Calculated properties

W₂IrRh [No. 123] was studied in optB88-vdW, where its density of states within about 0.2 eV of the Fermi level equals 0.477 states/eV per atom and its mean Fermi velocity equals 7.075 10⁵ m/s. Within LDA, LuCuSn [No. 186] is found to have a density of states within about 0.2 eV of the Fermi level of 0.151 states/eV per atom. Ti₂Mo₂GeSi [No. 99] was studied in LAK, where its density of states within about 0.2 eV of the Fermi level equals 0.594 states/eV per atom. Within optB88-vdW, B8 AlAs (+2.4% (0001) biaxial strain, out-of-plane dimension fixed) is found to have a density of states within about 0.2 eV of the Fermi level of 0.222 states/eV per atom, a mean Fermi velocity of 6.369 10⁵ m/s, an energy relative to the unstrained cell of 11.18 meV/atom and a mean in-plane stress, positive in tension of 3.754 GPa. Within optB88-vdW, CaPtGe [No. 44] is found to have a density of states within about 0.2 eV of the Fermi level of 0.371 states/eV per atom. Ag₃PdNi [No. 10] (at p = 8 GPa) was studied in r2SCAN, where its density of states within about 0.2 eV of the Fermi level equals 0.492 states/eV per atom. ScCo₂In [No. 225] was studied in HSE06, where its density of states within about 0.2 eV of the Fermi level equals 0.143 states/eV per atom, its shear modulus (Hill average) equals 105.5 GPa, its Young's modulus (Hill average) equals 255.9 GPa, its elastic constant C11 equals 272.4 GPa, its elastic constant C12 equals 86.88 GPa and its elastic constant C44 equals 114.9 GPa. TiNbZn₂ [No. 123] (-1% uniaxial strain parallel to [100]) was studied in SCAN, where its density of states within about 0.2 eV of the Fermi level equals 0.606 states/eV per atom and its mean Fermi velocity equals 4.274 10⁵ m/s. LaPdIn₃ [No. 107] was studied in PBEsol, where its density of states within about 0.2 eV of the Fermi level equals 0.487 states/eV per atom, its shear modulus (Hill average) equals 20.73 GPa, its Young's modulus (Hill average) equals 56.96 GPa, its elastic constant C11 equals 102.4 GPa, its elastic constant C12 equals 46.44 GPa and its elastic constant C13 equals 71.69 GPa. Ga₃Al₂AsSb₄ [No. 160] was studied in LDA, where its density of states within about 0.2 eV of the Fermi level equals 0.038 states/eV per atom. GaAlNP [No. 160] was studied in MN12-L, where its density of states within about 0.2 eV of the Fermi level equals 0.051 states/eV per atom. Within HSE06, IrRh₂Pt [No. 119] is found to have a density of states within about 0.2 eV of the Fermi level of 0.936 states/eV per atom and a mean Fermi velocity of 5.343 10⁵ m/s.